Simulation summary

compound, symmetry, method, density [g/cm³], mean distance to the nearest neighbour [Å], lattice constant a [Å], lattice constant c [Å], mean distance from the Mo site to its 12 nearest neighbours [Å]
TiMoGe, P-62m, DFT-PBEsol, 7.777, 2.578, 6.991, 3.275, 2.839